parallel-stacked bilayer MoS2 at the midpoint of the sliding path from AbA BcB to AbA CaC, at 8 GPa vertical pressure, sites listed from the bottom up, capitals for anions; LDA (remark: not checked against measurements); ΔH relative to AbA BcB 69.30 meV per unit cell; d_int (distance between the layers' facing atomic planes) 2.549 Å
gas-phase ligand exchange between MoO2F2 and AlI3 to form MoO2FI and AlFI2; ωB97X-D3(BJ); ΔS of reaction at 1 bar and 298 K 19.2 J/(mol K); zero-point energy correction to the reaction enthalpy 0.1 kJ mol⁻¹
hexagonal WC (tungsten carbide) in P-6m2, hexagonal, WC-type crystal, [-12-10] shear loading on (10-10), cell otherwise free to relax; PBEsol; τ_true at shear strain γ = 1.4% 3.37 GPa; τ_true at shear strain γ = 3.5% 8.51 GPa; τ_true at shear strain γ = 7% 16.6 GPa; τ_true at shear strain γ = 10.5% 24.4 GPa; τ_true at shear strain γ = 14% 31.2 GPa; τ_true at shear strain γ = 17.5% 36.4 GPa
amorphous InGaZnO4 (cooled at 3 K/ps), Ga atom (bonded to 5 O; 3.49 Å from the defect) at an O vacancy holding one H (charge -1; as H on metal; the missing O was bonded to 3 In; nearest metals In at 1.9 Å, In at 1.9 Å, In at 2.0 Å, Zn at 2.9 Å and Ga at 3.5 Å); LAK on r2SCAN geometries (remark: such values missed their lab check; a learned potential made the glass; metals trap two of the electrons, and in HSE06 such forms are almost never as stable as charge +1; includes a lasting rearrangement of the glass); gallium-71 quadrupolar coupling C_Q -21.3 MHz